## Pb3Sn2SeTe4 (R-3m, rhombohedral), (11-20) in-plane biaxial strain of -0.8%
r²SCAN+rVV10+SOC results
calculated electronic band gap: 0.00 eV

## ordered Sn2ZnS1.5Se1.5 (P3m1, trigonal)
AM05+U results
electron effective mass m*: 0.97 mₑ